Simulation summary

SrBiO2I (Cmcm), (100) surface, 5.9 Å film / HSEsol / CBM depth below vacuum 3.52 eV
RuNiAl2 (P4/mmm, No. 123), (110) slab, 6.3 Å thick / DFT (PBE) / D(E) averaged from about 0.2 eV below to about 0.2 eV above E_F 0.503 states/eV per atom
Al2Cu (P-3m1), Ag substituting for Cu, under +2% of biaxial strain in the (0001) plane ({111} on the underlying cubic axes), 1 in 9 / PBE+rVV10L / D(E) averaged from about 0.4 eV below to about 0.4 eV above E_F 0.297 states/eV per atom
NbIrGe (Pnma) / DFT (PBE) / D(E) averaged from about 0.4 eV below to about 0.4 eV above E_F 0.486 states/eV per atom
ordered Hf0.5Zr0.5C (P4/mmm, No. 123), (110) slab, 4.6 Å thick / PW91 / theoretical band-gap energy 0.00 eV
ordered Zr0.5Ti0.5N (R-3m, No. 166), neutral O_i, cell size N_atoms = 28 / PBE+U / D(E) averaged from about 0.4 eV below to about 0.4 eV above E_F 0.338 states/eV per atom
Zn2AsI (P3m1, No. 156), (11-20) slab, 8.3 Å thick / HSE06@PBE / CBM depth below vacuum 3.24 eV
CdNiTiTe4 (R3m, No. 160), nanosheet, 1 layer thick / DFT-LDA / cleavage energy 0.29 J/m^2
MoSiO4 (Cmmm, No. 65) / DFT (PBEsol) / volume per atom 9.3 A^3/atom
InGaAl4As6 (P2, No. 3), neutral In_i, 24-atom supercell, referenced to the pure elements / DFT (PBEsol) (remark: doubtful) / defect formation energy 2.87 eV
fcc Co, Cu_Co, 1 of 27 replaced / DFT (PBE) / substitutional energy 0.33 eV
In2S3 (R-3c, No. 167), (10-11) slab, 5.5 Å thick / GLLB-SC / theoretical band-gap energy 2.97 eV [expt.: bulk In2S3 (I41/amd): band gap 2.1 eV]